formula; symmetry; system; measured; theory; remark; result
magnesium copper scandium selenide (Mg2CuScSe4); I-4, tetragonal; at 6 GPa; -; GLLB-SC; -; hole mass (harmonic mean over directions) 1.719 m_e
Al3GaGe4Se4; R-3m; -; -; rVV10; doubtful: the gap is so narrow that the bands may be inverted; hole mass (harmonic mean over directions) 0.120 m_e
Cd2Al2Se3Te2; P-3m1; -; -; r2SCAN+D3(BJ); -; hole mass (harmonic mean over directions) 0.690 m_e
C6H4ClNO; P2_1, monoclinic; at 1.5 GPa; -; mTASK; doubtful; hole mass (harmonic mean over directions) 5.975 m_e
CaGa2Se2Te2; Cccm, orthorhombic; +3.6% biaxial strain in the (001) plane; -; r²SCAN; -; "hole mass (harmonic mean over directions) 0.600 m_e; energy relative to the unstrained cell 17.95 meV/atom; mean in-plane stress, positive in tension 2.613 GPa"
Tl2PdF3Br; Amm2, orthorhombic; +2.25% shear strain between [001] and [100]; -; PBEsol; -; "hole mass (harmonic mean over directions) 0.866 m_e; energy relative to the unstrained cell 0.265 meV/atom; shear stress 0.145 GPa"
CdAs2; I4122; +1.6% biaxial strain in the (100) plane; unstrained CdAs2 (tetragonal, I4122): hole mass = 0.094 m_e (single crystal, longitudinal, cyclotron resonance); GLLB-SC; doubtful; hole mass (harmonic mean over directions) 0.830 m_e
barium bismuth oxide (BaBi2O4); Fd-3m, cubic; -; -; LAK; doubtful; hole mass (harmonic mean over directions) 2.675 m_e
CsCl-type CaO; -; at 6 GPa; -; AM05; -; hole mass (harmonic mean over directions) 0.679 m_e
NaScAg2Cl6; R3; at 1.5 GPa; -; PBEsol; doubtful: two programs disagree under PBEsol; hole mass (harmonic mean over directions) 2.231 m_e
Ag2In2S3Te; C2, monoclinic; -; -; SG4; doubtful: the gap is so narrow that the bands may be inverted; hole mass (harmonic mean over directions) 0.136 m_e
strontium magnesium lithium arsenide (Sr3Mg2Li2As4); P-3m1, trigonal; -; -; r2SCAN+rVV10; -; hole mass (harmonic mean over directions) 0.345 m_e